α-HfNI, start: r²SCAN
functional: GW (G0W0 from r²SCAN)
calculated band gap E<sub>g</sub>: 3.29 eV